| Compound | Symmetry | Theory | Remark | Result |
|---|---|---|---|---|
| Ga<sub>2</sub>ZnIr | P4<sub>2</sub>nm | r2SCAN | - | energy above the lowest-energy combination of other phases 23 meV per atom |
| MnYAsO<sub>6</sub> | P312 | r2SCAN | - | energy above the lowest-energy combination of other phases 29 meV per atom |
| HfPo<sub>2</sub>Te<sub>3</sub> | Cmcm | vdW-DF3-opt2 | with spin-orbit coupling | energy above the lowest-energy combination of other phases 72 meV per atom |
| Ta<sub>2</sub>ZrMg<sub>5</sub>N<sub>8</sub> | P-1 | r2SCAN | - | energy above the lowest-energy combination of other phases 10 meV per atom |
| zinc-blende cobalt(II) selenide | - | r2SCAN | - | energy above the lowest-energy combination of other phases -7 meV per atom |
| CuTe<sub>5</sub> | Cmcm | rev-vdW-DF2 | - | energy above the lowest-energy combination of other phases 46 meV per atom; N(E<sub>F</sub>) 0.56 per eV per atom |
| CdBi<sub>6</sub>Te<sub>4</sub> | P3m1 | r²SCAN+rVV10 | with spin-orbit coupling | energy above the lowest-energy combination of other phases 33 meV per atom |
| Ti<sub>6</sub>Al<sub>2</sub>N<sub>9</sub>H<sub>2</sub> | P-3m1 | r2SCAN | - | energy above the lowest-energy combination of other phases 44 meV per atom |
| Cu<sub>3</sub>Sc<sub>3</sub>Sb<sub>4</sub> | I-43d | r2SCAN | with spin-orbit coupling | energy above the lowest-energy combination of other phases 53 meV per atom |
| Nb15Si4N21 | P-6m2 | r2SCAN | - | energy above the lowest-energy combination of other phases 39 meV per atom |
| InBa<sub>2</sub>Sb<sub>3</sub>Te | Cm | r2SCAN | - | energy above the lowest-energy combination of other phases 128 meV per atom |
| ordered Ga<sub>0.75</sub>Al<sub>0.25</sub>Te<sub>0.25</sub>Se<sub>0.75</sub> | P3m1 | r²SCAN+D4 | - | energy above the lowest-energy combination of other phases 42 meV per atom |
| Ta6WMnFe8Sb8 | F-43m | r2SCAN | - | energy above the lowest-energy combination of other phases 69 meV per atom; N(E<sub>F</sub>) 0.39 per eV per atom |
| Al<sub>6</sub>Zn<sub>8</sub>Cu<sub>3</sub>Ca<sub>2</sub> | P-1 | r2SCAN | - | energy above the lowest-energy combination of other phases 7 meV per atom; N(E<sub>F</sub>) 0.20 per eV per atom |
| Ga3PTe3 | Cc | r2SCAN | - | energy above the lowest-energy combination of other phases 29 meV per atom |
| ordered CdSb<sub>0.5</sub>As<sub>0.5</sub> | Pca2<sub>1</sub> | r²SCAN+rVV10 | - | energy above the lowest-energy combination of other phases 4 meV per atom |